Calculated properties

r2SCAN+rVV10 run on Ir3NiSi2 (P-4m2), neutral Ni vacancy, 24-atom cell, from the pure elements finished: formation energy E_f = 1.76 eV
GGA-PBEsol run on NbTaY₆O₁₄ (C2/m, monoclinic), neutral Y vacancy defect (v_Y) (site 3 of 3), 44-atom cell, from the pure elements finished: formation energy E_f = 13.48 eV
OFR2 run on arsenic (As) (P3̄m1, trigonal), neutral vacancy (v_As), 36-atom cell, from the pure elements (remark: doubtful: it includes the strain energy of another functional's geometry) finished: formation energy E_f = 1.76 eV
r²SCAN run on InZn₁₂ (C2/m, monoclinic), neutral Zn vacancy defect (v_Zn) (site 3 of 3), 26-atom cell, In-rich finished: formation energy E_f = 0.13 eV
r²SCAN run on BiInPt₂Hf₂ (I4̄2d, tetragonal), neutral Hf vacancy defect (v_Hf), 24-atom cell, from the pure elements finished: formation energy E_f = 3.61 eV
r²SCAN run on Mg3IrCu2 (P-3m1), neutral Cu-on-Mg antisite (next to 5 Cu and 3 Ir), 48-atom cell, from the pure elements finished: formation energy E_f = 0.75 eV
GGA-PBEsol run on TiHf₇C₈ (P4/mmm, tetragonal), neutral C vacancy defect (v_C) (site 2 of 4), 32-atom cell, from the pure elements finished: formation energy E_f = 1.48 eV
LDA run on AlMnB (C2/m, monoclinic), neutral H at an interstitial site (Hᵢ), 36-atom cell, from the pure elements (remark: doubtful: it includes the strain energy of another functional's geometry) finished: formation energy E_f = 0.05 eV
GGA-PBEsol run on Al₃P₂As (Pm, monoclinic), neutral Li at an interstitial site (Liᵢ), 48-atom cell, from the pure elements (remark: doubtful: the k-mesh, or the interpolation on it, may be too coarse) finished: formation energy E_f = 0.02 eV
r²SCAN run on CrPd14Te (P4/mmm), neutral Te-on-Pd antisite (site 1 of 5), 32-atom cell, from the pure elements finished: formation energy E_f = -0.75 eV
GGA-PBEsol run on IrScBaO₆ (P312, trigonal), neutral interstitial Ir (Irᵢ), 27-atom cell, from the pure elements finished: formation energy E_f = -0.72 eV
GGA-PBEsol run on ZrHf₅C₃N₃ (Amm2, orthorhombic), neutral C vacancy defect (v_C) (next to 6 Hf), 24-atom cell, from the pure elements finished: formation energy E_f = 1.72 eV
GGA-PBEsol run on Al₈CuCoRu₆ (P4/mmm, tetragonal), neutral Ru vacancy defect (v_Ru) (site 1 of 4), 32-atom cell, from the pure elements finished: formation energy E_f = 1.45 eV
GGA-PBEsol run on Al₄GaIn₃N₈ (P3m1, trigonal), neutral N vacancy defect (v_N) (site 7 of 8), 48-atom cell, from the pure elements finished: formation energy E_f = 1.56 eV
GGA-PBEsol run on In₆AsSb₅ (P4mm, tetragonal), neutral Sb vacancy defect (v_Sb) (site 1 of 5), 24-atom cell, from the pure elements finished: formation energy E_f = 0.72 eV
HSE06 run on Ir₅WTi₆ (Cmmm, orthorhombic), neutral Ir vacancy defect (v_Ir) (site 3 of 3), 36-atom cell, from the pure elements (remark: doubtful: it includes the strain energy of another functional's geometry) finished: formation energy E_f = 1.50 eV